Calculations on the reaction O-AlEt2* → O-Al(CH2CH2)* + C2H6 (hydrogen transfer between ligands; following O-H* + AlEt3 → O-AlEt2* + C2H6; the grafted Al is bonded to one O and one OH of the surface) on α-cristobalite SiO2(101) with 4.9 Q3 silanols (single Si-OH) per nm² (1.63 nm² cell) with transition-state theory on rev-vdW-DF2//r²SCAN+rVV10 (remark: not checked against measurements; a lower path may exist) yield a log10 of the rate constant of crossing the barrier in s⁻¹ (100 °C) of -25.1, a log10 of the rate constant of crossing the barrier in s⁻¹ (200 °C) of -17.0, a log10 of the rate constant of crossing the barrier in s⁻¹ (300 °C) of -11.8 and a log10 of the rate constant of crossing the barrier in s⁻¹ (400 °C) of -8.1.